Al1 Cs1 Se3 in Cc, no. 9
functional: PET-OMAD-S (machine-learned potential)
formation energy: -0.90 eV per atom

Ag1 Cu1 Rb2 Te2 in P-6m2, no. 187
functional: GGA-PBEsol
volume: 31.9 Å³ per atom

anatase-type ZrO2 in I41/amd, no. 141
functional: SevenNet-0 (machine-learned potential)
formation energy: -3.36 eV per atom
expt.: ZrO2 (α, monoclinic, P21/c): formation enthalpy -263.04 kcal/mol (single crystal, 298.15 K)

C28H15N5 in P-1, no. 2, at 2 gigapascals
functional: r2SCAN+D3(BJ)
remark: doubtful: the cell isn't fully relaxed
density of states within about 0.4 eV of the Fermi level: 0.091 states/eV per atom

TaPd6Zn in P4/mmm, at 6 GPa
functional: r2SCAN meta-GGA
theoretical band gap: 0.00 eV

Au1 Mn1 Rh1 in P4/nmm, no. 129
functional: r2SCAN meta-GGA
density of states within about 0.2 eV of the Fermi level: 0.564 states/eV per atom
spin polarisation near the Fermi level: 16.09 %
largest spin moment on one atom: 4.028 μB

Se10 V2 Zr3 in C2/m, no. 12
functional: HSE06+D3(BJ)
net magnetic moment: 0.14 μB per atom

Co1 V2 in I4/mcm, no. 140, lattice parameters set to Nb2Co values
functional: r2SCAN meta-GGA
density of states within about 0.2 eV of the Fermi level: 1.488 states/eV per atom

Pt2 S6 V1 in C2/m, no. 12
functional: rVV10
volume: 19.9 Å³ per atom

Ta2Mn2FeAl in Cmcm
functional: GGA-PBEsol
longitudinal speed of sound in a polycrystal: 5.790 km/s
transverse speed of sound in a polycrystal: 3.175 km/s
elastic Debye temperature: 445.2 K

BaMnSb2 in P4/nmm, on the lattice of SrMnSb2
functional: r2SCAN meta-GGA
net magnetic moment: 0.00 μB per atom

Cu1 Hf1 Zn1 in P-62m, no. 189
functional: SevenNet-0 (machine-learned potential)
remark: without LO-TO splitting
highest zone-center phonon frequency: 198 cm⁻¹